Simulation summary

BLYP run on SnHfO3 [R3m] finished: hole conductivity effective mass (directional harmonic mean) = 1.049 m0, Hill shear modulus = 48.61 GPa, Hill Young's modulus E_H = 127.2 GPa, single-crystal elastic constant C11 = 218.4 GPa, single-crystal elastic constant C12 = 95.76 GPa